First-principles data

Compound  Symmetry  Method  Remark  Formation energy [eV/atom]
tetragonal MgB2Se4  I4/m  SevenNet-l3i5 (machine-learned potential)  -  -0.34
tetragonal TaCo5Zn4  P4/mmm  DFT-HSE06  doubtful: the cell isn't fully relaxed  -0.10